DFT results

| crystal | space group | case | theory | remark | result |
|---|---|---|---|---|---|
| W3Mo2 | Fmmm | (010) surface, 8.9 Å film | DFT-LDA | doubtful: it includes the strain energy of another functional's geometry | surface energy 3.49 J/m² |
| Hf₂S₆V | R-3 | - | HISS | doubtful: the run may have ended in a false, metastable or unconverged electronic or spin state | theoretical band gap 0.00 eV |